Calculated properties

ωB97M-V//r²SCAN+rVV10 gives MeSH adsorbed on amorphous Al2O3 with 7.2 OH per nm² (coverage 0.90 × 10¹⁴ cm⁻², molecular state) (remark: not checked against measurements; one small patch, and a learned potential made the glass; the surface is metastable, as it has a lower form) an adsorption energy (negative if bound) of -0.80 eV.
HSE06-D3//r²SCAN+rVV10 predicts that tBuNH2 adsorbed on α-cristobalite SiO2(101) with 4.9 single silanols per nm² (coverage 0.61 × 10¹⁴ cm⁻², molecular state) (remark: the same calculation in r2SCAN+rVV10 missed its lab check) has an adsorption energy (negative if bound) of -0.98 eV.